Task: estimate the PBEsol result for a (110) slab of epsilon-Ti₂N (P4₂/mnm, No. 136) (13.9 Å thick layer).
Answer: workfunction 3.6 eV

Q: What does vdW-DF-cx give for Cl on the Te site (site 3 of 6) in a sheet of SnSb₃Te₆ (site fraction 1/12)?
A: The electronic density of states near the Fermi level (within about 0.4 eV) is 0.329 states/eV per atom.

Task: estimate the vdW-DF-C09 result for the (010) surface of MgPd3P (P21/m) (3.9 Å film).
Answer: electronic density of states near the Fermi level (within about 0.2 eV) 0.432 states/eV per atom

Task: estimate the HISS result for a (110) slab of Sc₂ZnGa (Fm3̄m, No. 225) (11.7 Å thick layer).
Answer: workfunction 4.1 eV